DFT results

1. Zr3TaN (Pm-3m): DFT-PBEsol mean atomic volume 18 A^3/atom
2. sodium gallate (NaGaO2), (010)-oriented slab, thickness ~7 Å, K replacing the outermost Na atoms: HISS computed energy band gap 4.8 eV
3. Ti8Ta6Al (R-3), (0001) surface, 11.2 Å film: SG4 vacuum work function 3.4 eV
4. La3NiCu3 (P-1): DFT-HSE06 density of states within about 0.4 eV of the Fermi energy 0.564 states/eV per atom
5. ullmannite-type IrSbSe (P213), Ru_Ir defect, 1 of 8 replaced: r2SCAN+rVV10 (remark: doubtful: it includes the strain energy of another functional's geometry) substitution energy E_sub 1.1 eV
6. Ba3ZrTi2O9 (P-3m1), F_i^0 defect, 30 atoms per supercell: TASK total spin moment m_s of the cell 1 μ_B, largest local magnetic moment (spin contribution) 0.195 μ_B
7. ordered AuAl0.5Ga0.5GeSe4 (C2): TM electron effective mass m* 0.14 m_0
8. MnZn2N3 (Cmc21): MACE-MPA-0 (machine-learned potential) (remark: not the ground state) mean atomic volume 12 A^3/atom
9. ordered Ta2.5Nb0.5Si2 (P4/m): WC (remark: doubtful: it includes the strain energy of another functional's geometry) formation energy per atom -0.6 eV per atom
10. Ni4Zn(110) slab (I4/m), 11.7 Å thick film: vdW-DF2 (remark: doubtful: it includes the strain energy of another functional's geometry) surface formation energy 2.0 J/m²
11. calcium zinc oxysulfide (CaZnOS) (P63mc), (11-20) surface, 9.3 Å thick film: DFT (LDA) IP 5.3 eV
12. LiAl3Cu12 (Im-3m): DFT-r2SCAN mean atomic volume 12 A^3/atom
13. Ni2MnFe (C2): DFT-r2SCAN magnetization M 2.0 Bohr magnetons per atom
14. Co2Pt(100) slab (C2/m), 7.7 Å thick film: DFT-PBEsol magnetization M 1.4 Bohr magnetons per atom
15. RhPtCu2 (R3m): r2SCAN+SOC density of states within about 0.2 eV of the Fermi energy 1.051 states/eV per atom, average band velocity magnitude at E_F 2.917 10⁵ m/s
16. Fe3Pt2Ni (P4/mmm): DFT-r2SCAN lattice parameter a 2.685 Å, unit cell dimension c 10.87 Å, crystal density 13.06 g/cm³, mean nearest-neighbor separation 2.597 Å, separation of the closest pair of atoms 2.517 Å